Calculated properties

Crystal  System  Theory  Sn-N bond distance (bond to the leaving group) [angstrom]  Magnitude of the imaginary wavenumber [1/cm]  Length of the partially formed Sn-F bond [angstrom]  Angle of the bond being formed to the leaving-group bond [°]
first transition state in the aqueous cleavage of the Sn-N bond of Sn(OH)3-NHSn(OH)3 (a cluster model of the oxidised surface of a nitride of Sn) by F⁻  3 further explicit waters, etchant at 1 mol/L, a path on which the metal first binds the new group; at this point: Sn-F forms and H transfer  B3LYP-D4/C-PCM  2.191  84  2.990  93